DFT results

O vacancy adjacent to the Si(001)/SiO2 interface in model 2, 1.4 Å into the Si from interface 1, total charge 0, reaction: Si-Si + HCl → Si-Cl + H-Si
functional: r²SCAN
remark: one path at one site in one model; may include a change elsewhere in the stack; not checked against measurements
energy of the initial state relative to the neutral site alone and HCl in the gas: -0.07 eV
energy of the transition state relative to the neutral site alone and HCl in the gas: 1.27 eV
energy of the final state relative to the neutral site alone and HCl in the gas: -0.09 eV

an O vacancy near the interface of nitrided SiO2 on the polar faces of 4H-SiC, 0.4 Å into the amorphous SiO2 from interface 1, the Si face, (0001), of 4H-SiC against nitrided SiO2, total charge 0, reaction: Si-Si + HCl → Si-Cl + H-Si
functional: r²SCAN
remark: one path at one site in one model; may include a change elsewhere in the stack; not checked against measurements
energy of the initial state relative to the neutral site alone and HCl in the gas: 0.17 eV
energy of the transition state relative to the neutral site alone and HCl in the gas: 0.90 eV
energy of the final state relative to the neutral site alone and HCl in the gas: -0.89 eV